Calculated properties

* K2MoOBr5 (I4mm): mBEEF E_f -1.53 eV atom⁻¹
* HgIn4As4S (R3m): MACE-MPA-0 (machine-learned potential) E_f -0.23 eV atom⁻¹
* layered perovskite Sr2Nb2O7 (Cmc21): DFT-LDA (remark: doubtful: it includes the strain energy of another functional's geometry) E_f -3.23 eV atom⁻¹
* Gd6TeO12 (R-3): GGA-PBEsol E_f -3.13 eV atom⁻¹
* TiMo2Ga (P4/mmm): PET-OMat-S (machine-learned potential) E_f -0.16 eV atom⁻¹
* Ba2Mg2O2SeTe (P3m1): optB88-vdW (remark: doubtful: it includes the strain energy of another functional's geometry) E_f -2.24 eV atom⁻¹
* RbMgAgTe2 (I-4m2): r²SCAN E_f -0.92 eV atom⁻¹
* PbGe5Si2 (Pmm2): BEEF-vdW (remark: doubtful: it includes the strain energy of another functional's geometry) E_f 0.16 eV atom⁻¹
* SrAlGaPo4 (I222): PET-MAD-S 1.6 (machine-learned potential) E_f -0.70 eV atom⁻¹
* MgZnSi2P4 (Cm): GGA-PBEsol E_f -0.30 eV atom⁻¹
* MgZrCuAg (F-43m): SevenNet-0 (machine-learned potential) E_f -0.10 eV atom⁻¹
* Ba3Sr5Pb16 (Pm): mBEEF (remark: doubtful: it includes the strain energy of another functional's geometry) E_f -0.53 eV atom⁻¹
* BaHfP2 (R-3m): SevenNet-0 (machine-learned potential) E_f -1.06 eV atom⁻¹
* GeMoTe3 (R-3): DFT-LDA (remark: doubtful: it includes the strain energy of another functional's geometry) E_f 0.18 eV atom⁻¹
* AuAl (Pm-3m): optB88-vdW E_f -0.26 eV atom⁻¹ [experiment: AuAl (phase not stated): formation enthalpy = -18.5 kcal/mol (298 K)]
* Ba2AgAuO4 (C2/m): GGA-PBEsol E_f -1.47 eV atom⁻¹